First-principles data

When a germanium substitutional neighboring a sulfur substitutional in Si (elemental silicon) (q = 0) is calculated with r2SCAN (remark: such values missed their lab check; one k-point can split like atoms by about 0.3 eV; the frozen core may make Si's shifts 10 to 20% too large), the initial-state E_B(defective) − E_B(pristine) for Si 2p, averaged over 3 atoms 3.0 Å from the defect center is 0.08 eV, the average initial-state Si 2p core-level shift (CLS, binding-energy scale) from pristine bulk for 2 atoms in the shell 3.1 Å from the defect center, lower in value of the shell's 2 environments is 0.70 eV, the initial-state Si 2p core-level binding energy shift relative to the pristine crystal for an atom 3.1 Å from the defect center (higher value of 2 inequivalent site types at that distance) is 0.80 eV, the initial-state E_B(defective) − E_B(pristine) for Si 2p, averaged over 5 atoms 4.0 Å from the defect center is 0.14 eV, the initial-state E_B(defective) − E_B(pristine) for Si 2p, averaged over 3 atoms 4.8 Å from the defect center is -0.01 eV and the defect-induced change in the 2p binding energy of one silicon atom 4.9 Å from the center of the defect (initial-state model, relative to the perfect crystal) is 0.10 eV.